First-principles data

| Crystal | Space group | Case | Functional | Result |
|---|---|---|---|---|
| CdSc3 (0001) | P63/mmc, No. 194 | 7.8 Å film | DFT (PBE) | mean nearest-neighbour distance 3.144 Å; slab thickness between the outermost nuclei 5.253 Å; shortest interatomic distance d_min 3.118 Å |
| Sc4AlN5 | C2/m | (100) surface, 18.0 Å film | DFT (PBEsol) | mean nearest-neighbour distance 2.104 Å; slab thickness between the outermost nuclei 16.70 Å; shortest interatomic distance d_min 1.877 Å |
| B2NP (11-20) | R3m, No. 160 | 5.8 Å film | DFT (PBEsol) | mean nearest-neighbour distance 1.573 Å; slab thickness between the outermost nuclei 5.458 Å; shortest interatomic distance d_min 1.433 Å |
| AlGaIn2N4 (11-20) | R3m, No. 160 | 6.7 Å film | DFT (PBEsol) | mean nearest-neighbour distance 1.943 Å; slab thickness between the outermost nuclei 5.527 Å; shortest interatomic distance d_min 1.794 Å |
| Sn2Si3C2Ge3 (010) | Cm, No. 8 | 3.8 Å film | DFT (PBE) | mean nearest-neighbour distance 2.046 Å; slab thickness between the outermost nuclei 4.355 Å; shortest interatomic distance d_min 1.789 Å |
| SnSi3C2Ge2 (11-20) | P3m1, No. 156 | 5.5 Å film | DFT (PBE) | mean nearest-neighbour distance 2.030 Å; slab thickness between the outermost nuclei 4.815 Å; shortest interatomic distance d_min 1.785 Å |
| Al3In2As5 (100) | I-4m2, No. 119 | 6.2 Å film | DFT (PBEsol) | mean nearest-neighbour distance 2.501 Å; slab thickness between the outermost nuclei 4.739 Å; shortest interatomic distance d_min 2.451 Å |
| P2Se3 | P21/c | sheet, 3 layers | PBE+D3(BJ) | mean nearest-neighbour distance 2.306 Å; out-of-plane distance between the outermost atoms 12.72 Å; average layer-to-layer distance 4.868 Å |
| GeSi3C3Sn (11-20) | P3m1, No. 156 | 6.8 Å film | DFT (PBE) | mean nearest-neighbour distance 1.941 Å; slab thickness between the outermost nuclei 7.073 Å; shortest interatomic distance d_min 1.769 Å |
| CrNbS4 | Cm | sheet, 2 layers | PBE+D3(BJ) | mean nearest-neighbour distance 2.338 Å; out-of-plane distance between the outermost atoms 8.995 Å; average layer-to-layer distance 5.842 Å |
| matlockite-type BaFCl | P4/nmm | (100) surface, 6.6 Å film | DFT (PBE) | mean nearest-neighbour distance 2.761 Å; slab thickness between the outermost nuclei 4.812 Å; shortest interatomic distance d_min 2.518 Å |
| PdHfSi (010) | Pnma, No. 62 | 5.8 Å film | DFT (PBEsol) | mean nearest-neighbour distance 2.526 Å; slab thickness between the outermost nuclei 4.066 Å; shortest interatomic distance d_min 2.365 Å |
| TiHf2C3 (10-10) | P-3m1, No. 164 | 8.3 Å film | DFT (PBEsol) | mean nearest-neighbour distance 2.129 Å; slab thickness between the outermost nuclei 7.085 Å; shortest interatomic distance d_min 2.031 Å |
| NiAs-type CrTe (11-20) | - | 8.2 Å film | DFT (PBE) | mean nearest-neighbour distance 2.760 Å; slab thickness between the outermost nuclei 6.516 Å; shortest interatomic distance d_min 2.733 Å |
| CuAu2Pt3 (100) | C2/m, No. 12 | 4.2 Å film | DFT (PBEsol) | mean nearest-neighbour distance 2.657 Å; slab thickness between the outermost nuclei 3.002 Å; shortest interatomic distance d_min 2.629 Å |
| w-BN (11-20) | P63mc, No. 186 | 5.1 Å film | DFT (PBE) | mean nearest-neighbour distance 1.467 Å; slab thickness between the outermost nuclei 3.732 Å; shortest interatomic distance d_min 1.421 Å |
| tetragonal rutile VO2 (100) | - | 4.6 Å film | DFT (PBE) | mean nearest-neighbour distance 1.800 Å; slab thickness between the outermost nuclei 4.185 Å; shortest interatomic distance d_min 1.796 Å |
| ZnSiO3 (001) | C2/m, No. 12 | 16.6 Å film | DFT (PBEsol) | mean nearest-neighbour distance 1.768 Å; slab thickness between the outermost nuclei 15.25 Å; shortest interatomic distance d_min 1.655 Å |
| LaCeTe6 | Amm2, No. 38 | two-dimensional structure, 1 layer | PBE+D3(BJ) | mean nearest-neighbour distance 3.167 Å; out-of-plane distance between the outermost atoms 9.197 Å; lattice parameter along the a axis 4.386 Å |
| LiBO2 | P21/c | (010) surface, 8.7 Å film | r2SCAN meta-GGA | mean nearest-neighbour distance 1.484 Å; slab thickness between the outermost nuclei 6.774 Å; shortest interatomic distance d_min 1.313 Å |
| SnSSe | P21/m | sheet, 1 layer | r2SCAN+D3(BJ) | mean nearest-neighbour distance 2.614 Å; out-of-plane distance between the outermost atoms 3.202 Å; lattice parameter along the a axis 3.742 Å; b 6.466 Å |
| tetragonal gamma-AlLiO2 (001) | - | 9.4 Å film | DFT (PBE) | mean nearest-neighbour distance 1.776 Å; slab thickness between the outermost nuclei 8.052 Å; shortest interatomic distance d_min 1.676 Å |
| Ga3AsSb2 (11-20) | P3m1, No. 156 | 6.3 Å film | DFT (PBEsol) | mean nearest-neighbour distance 2.554 Å; slab thickness between the outermost nuclei 4.892 Å; shortest interatomic distance d_min 2.445 Å |
| NiCo (001) | Pmmn, No. 59 | 12.8 Å film | DFT (PBEsol) | mean nearest-neighbour distance 2.387 Å; slab thickness between the outermost nuclei 11.88 Å; shortest interatomic distance d_min 2.335 Å |
| IrO2 | P42/mnm | (100) surface, 4.5 Å film | DFT (PBEsol) | mean nearest-neighbour distance 1.945 Å; slab thickness between the outermost nuclei 4.035 Å; shortest interatomic distance d_min 1.943 Å |
| AlAsN2O (010) | Cc, No. 9 | 5.8 Å film | DFT (PBEsol) | mean nearest-neighbour distance 1.721 Å; slab thickness between the outermost nuclei 4.417 Å; shortest interatomic distance d_min 1.665 Å |
| CuPt-ordered In2AsSb (11-20) | - | 8.9 Å film | DFT (PBEsol) | mean nearest-neighbour distance 2.675 Å; slab thickness between the outermost nuclei 7.675 Å; shortest interatomic distance d_min 2.622 Å |
| GaCsS2-mC16 (001) | - | 11.0 Å film | DFT (PBE) | mean nearest-neighbour distance 2.601 Å; slab thickness between the outermost nuclei 10.05 Å; shortest interatomic distance d_min 2.142 Å |
| NiMnCl2I2 | Cm, No. 8 | two-dimensional structure, 2 layers | rev-vdW-DF2 | mean nearest-neighbour distance 2.561 Å; out-of-plane distance between the outermost atoms 9.217 Å; average layer-to-layer distance 6.221 Å |
| HfSiO4 | Cmmm | (010) surface, 16.3 Å film | DFT (PBEsol) | mean nearest-neighbour distance 1.848 Å; slab thickness between the outermost nuclei 15.48 Å; shortest interatomic distance d_min 1.743 Å |
| GaTaO4 | I41/amd | (110) surface, 6.8 Å film | DFT (PBEsol) | mean nearest-neighbour distance 1.878 Å; slab thickness between the outermost nuclei 6.553 Å; shortest interatomic distance d_min 1.823 Å |
| Zn4S3Se (11-20) | P3m1, No. 156 | 9.5 Å film | DFT-LDA | mean nearest-neighbour distance 2.273 Å; slab thickness between the outermost nuclei 8.236 Å; shortest interatomic distance d_min 2.211 Å |